DFT results

rhombohedral Na3Cr3SnO8 in R-3m, rhombohedral by r2SCAN+U -> distance to the next valence band of its spin 0.10 eV
monoclinic Li2Eu5O8 in C2/m, monoclinic by r2SCAN -> mean Bader charge (Li) 0.87 e, mean Bader charge (Eu) 1.93 e, mean Bader charge (O) -1.43 e